Simulation summary

r²SCAN predicts that the scandium vanadium oxide ScVO₃ in Ibca, No. 73 has a formation energy of -3.25 eV per atom.